First-principles data

Formula & Theory & Remark & Reaction threshold energy from thermochemistry at 0 K [eV] \\
\hline
gas-phase dissociative ionization e⁻ + Y(OH)(OEt)2 → Y(OH)(OEt) + OEt⁺ (rearranged) + 2 e⁻ & ωB97M-V//ωB97X-D3(BJ) & not checked against measurements & 11.02 \\
gas-phase dissociative electron attachment e⁻ + BMe3(OMe2) → BMe2(OMe2) + CH3⁻ & B2GP-PLYP-D3(BJ)//ωB97X-D3(BJ) & not checked against measurements & 4.18 \\
the gas-phase dissociative ionization e⁻ + NbCl5(NMe3) → NbCl5 + NMe3⁺ + 2 e⁻ & r2SCAN-D4//ωB97X-D3(BJ) & not checked against measurements & 8.32 \\
gas-phase dissociative electron attachment e⁻ + YCp2Br → YCp2⁻ + Br & B2GP-PLYP-D3(BJ)//ωB97X-D3(BJ) & not checked against measurements & 4.68 \\